First-principles data

Compound; Symmetry; System; observed; Theory; Remark; Result
Ca1 Mg1 Na2; P4mm; -; -; r²SCAN; -; ΔEf -0.01 eV per atom
Ba3In2N2; Cmcm; -; -; a learned potential, which relaxed it where DFT didn't; -; "MLFF-relaxed volume 28.60 Å^3/atom; ML-potential formation energy at its own relaxed geometry -0.490 eV per atom; ML-predicted energy above hull at the ML-relaxed geometry 55 meV per atom"
YSnF7; P21/c; -; -; r²SCAN; -; "density ρ 4.32 g/cm^3; formation energy with respect to competing phases -67 meV per atom; cohesive energy of the solid 5.02 eV per atom"
Ba1 N2 Si1; Cmce; -; -; r²SCAN; -; ΔEf -1.37 eV per atom
BaCu; P63/mmc; -; -; PBE; -; ΔEf -0.08 eV per atom
monoclinic AlNbO4; C2/m; -; -; r2SCAN+rVV10; -; net magnetization 0.00 μB per atom
BiCl3; Cmcm; (010) surface, against: GaAs; -; r2SCAN+rVV10; -; "ionisation potential from a semi-local functional 8.08 eV; electron affinity at the semilocal level 4.93 eV"
hexagonal MoSi2; -; -; density = 6.29 g/cm³ (C40, hexagonal, X-ray); r²SCAN; -; "density ρ 6.33 g/cm^3; formation energy with respect to competing phases 30 meV per atom; cohesive energy of the solid 5.43 eV per atom"
bismuthinite (Bi2S3); Pnma; -; band gap = 1.3 eV (orthorhombic); r²SCAN; -; computed bandgap 1.71 eV
(110) Heusler Au2CuAl surface; -; -; -; r²SCAN; -; γ_surf 1.05 J/m^2
Au1 Hf1; P4/nmm; -; -; PBE; -; "density ρ 15.85 g/cm^3; formation energy with respect to competing phases -27 meV per atom; cohesive energy of the solid 5.27 eV per atom; electronic density of states at the Fermi level N(EF) 0.51 per eV per atom"
NdNi2As2; P4/nmm; -; -; r²SCAN; 4f moments left out; net magnetization 0.00 μB per atom
OH on Ge(111) at +1% strain; -; -; -; our DFT code (LDA); counted from the hydrogen-terminated face; induced surface stress -0.222 N/m
Bi2MgTiO6; I4mm; -; -; G0W0 from r2SCAN; -; computed G0W0 band gap 2.68 eV
ClV (q = +1) in zinc-blende SiC with isotope fractions of 0.5% ²⁹Si and 6.48% ¹³C under applied strain components of 0%, 0% and +1%; -; -; -; VASP (PBE) and PyCCE; -; "nuclear memories per centre 0.781; Ramsey coherence time T2* 0.642 µs"
B2 Ca1 O8 Si2; Pnma; -; -; an optimally tuned hybrid; -; computed bandgap 9.68 eV